{"formula": "amorphous SiO2 surface with an OH density of 4.1 nm⁻²", "case": "Si2Cl6 adsorbed on a full inhibitor layer of (dimethylamino)trimethylsilane (bound by SiMe3(NMe2) + H* → SiC3H9* + C2H7N; 2.8 per nm²), less one molecule per cell,, 1.45 nm² cell, gas at 10 Pa", "xc": "transition-state theory on optB88-vdW//r2SCAN+rVV10", "remark": "not checked against measurements; one patch of a glass that a learned potential made; the slab has a lower form; with estimated vibrations", "log₁₀ of the equilibrium fractional surface coverage of the undissociated molecule at 400 °C, reactions excluded": -7.8}
{"formula": "amorphous Si3N4 with 4.3×10¹⁴ cm⁻² NH2 and 4.3×10¹⁴ cm⁻² NH", "case": "MoCl5 adsorbed on a full inhibitor layer of benzotriazole (bound by benzotriazole + NH2* → C6H4N3* + NH3; 3.4 per nm²), less one molecule per cell,, 1.16 nm² cell, gas at 10 Pa", "xc": "transition-state theory on optB88-vdW//r2SCAN+rVV10", "remark": "not checked against measurements; one patch of a glass that a learned potential made; the slab has a lower form; with estimated vibrations", "log₁₀ of the equilibrium fractional surface coverage of the undissociated molecule at 400 °C, reactions excluded": -4.6}
{"formula": "Ru(0001), with a quarter layer of O in hcp hollows (2×2)", "case": "HfCl4 adsorbed, 1.01 nm² cell, gas at 10 Pa", "xc": "transition-state theory on optB88-vdW//r2SCAN+rVV10", "remark": "not checked against measurements", "log₁₀ of the equilibrium fractional surface coverage of the undissociated molecule at 250 °C, reactions excluded": 0.0}